Simulation summary

Boltzmann equation in r2SCAN+U predicts that LaCu₇O₁₂ [#204] has a mean relative phonon linewidth at 300 K (BTE, r2SCAN+U) of 0.86 %. Boltzmann equation in r2SCAN+U predicts that Cu2NiSiO4 [P2/m] (temperature: 300) has a mean relative phonon linewidth at 300 K (BTE, r2SCAN+U) of 1.33 % and a wave-like tunneling fraction of the lattice thermal conductivity at 300 K from the Boltzmann transport equation with r2SCAN+U of 0.83 %. Boltzmann equation in r2SCAN+U gives NiGe(BO3)2 [R-3] (temperature: 300) a mean relative phonon linewidth at 300 K (BTE, r2SCAN+U) of 0.86 % and a wave-like tunneling fraction of the lattice thermal conductivity at 300 K from the Boltzmann transport equation with r2SCAN+U of 1.31 %. Boltzmann equation in r2SCAN+U predicts that MgNiO₂ [#123] (temperature: 300, grain: 20) has a mean relative phonon linewidth at 300 K (BTE, r2SCAN+U) of 0.99 % and a wave-like tunneling fraction of the lattice thermal conductivity at 300 K from the Boltzmann transport equation with r2SCAN+U of 0.52 %. Boltzmann equation in r2SCAN+U gives Fe₈O₉ [#2] a mean relative phonon linewidth at 300 K (BTE, r2SCAN+U) of 3.72 %.